DFT results

* orthorhombic IrAg2Zn8 [Immm], Ir-193 Mossbauer data: r²SCAN isomeric shift of iridium referred to Ir metal -0.81 mm/s
* cubic Rb2B12H12 [Fm-3]: r²SCAN modulus of elasticity in shear 6.1 GPa, Young modulus 15.6 GPa, Poisson coefficient 0.28, mass per unit volume 1.63 g/cm^3, bulk modulus 12.1 GPa, universal anisotropy index (5G_V/GR + KV/KR − 6) 0.01
* BaMgZnGe2 [I-4m2]: r²SCAN (remark: metallic, and in good metals electrons carry most of the heat) Pugh's ratio B/G 1.38, longitudinal sound velocity 4.42 km/s, transverse sound velocity 2.68 km/s, mean sound speed 2.97 km/s, Debye temperature (ΘD) 310 K, κL,min 0.67 W/m-K
* orthorhombic CsAuPaS3 [Cmcm]: r2SCAN+rVV10 m*_DOS (electrons) 11 m₀, effective density of states in the conduction band at 300 K 8.6e+20 cm^-3, spacing of the two lowest conduction bands in the spin channel of the CBM 0.00 eV, DOS effective mass m*_DOS (holes) 25 m₀, effective density of states in the valence band at 300 K 3.1e+21 cm^-3, splitting between the top valence band and the next same-spin band 0.00 eV